Computed values

Q: What does revTPSS give for orthorhombic tungsten telluride (remark: the same as without the splitting, since it is a metal in revTPSS)?
A: The maximum phonon frequency at Γ with the non-analytical term correction is 240 cm⁻¹.